DFT results

At the r2SCAN+rVV10 level, a surface Ru atom (bonded to 9 Ru, and to N of the adsorbate; 0.1 Å above the adsorbate-free surface's top heavy atom; one of 3 alike) beside intact adsorbed NH on bare (0001)-oriented ruthenium surface (0.99 nm⁻² coverage) shows a lower end of the Ru–Ru bond-length range of 2.59 Å, a longest Ru-Ru bond distance of 2.87 Å and a bond length between surface Ru and adsorbate N of 2.00 Å.